DFT results

r2SCAN meta-GGA gives orthorhombic Hf2TiTaSi4 [Pmmm, #47] (at p = 12 GPa) a volume of 15.0 Å³/atom.
DFT (PBEsol) gives a sheet of CdI2 (+1.5% biaxial strain in its plane) a valence band maximum below the vacuum level of 6.39 eV.
MACE-MPA-0 (machine-learned potential) gives trigonal AgCuAl2 [P3m1, #156] a ΔHf of -0.02 eV atom⁻¹.
vdW-DF-cx predicts that orthorhombic TaW4 [Fmmm, #69] (remark: doubtful: it includes the strain energy of another functional's geometry) has a ΔHf of -0.05 eV atom⁻¹.